Formula; Case; Theory; Remark; Initial-state O 1s core-level binding energy shift relative to the O average in the defect-free film [eV]; Initial-state ΔBE(O 1s) vs. the same atom without the defect [eV]
amorphous InGaZnO4; "O atom (bonded to 1 In, 1 Ga and 1 Zn; 1.66 Å from the defect) at interstitial H (charge -1; as a hydroxyl; nearest metals Zn at 2.3 Å, Ga at 2.5 Å, Zn at 2.8 Å, Ga at 2.9 Å and Ga at 3.2 Å)"; r2SCAN; "not checked against measurements; a learned potential made the glass; it may ionize in a larger cell; metals trap two of the electrons, and in HSE06 such forms are almost never as stable as charge +1; includes a lasting rearrangement of the glass; without the cell's charged background, about 0.2 eV higher per unit of positive charge; with the core hole its sign may differ"; -0.22; 0.07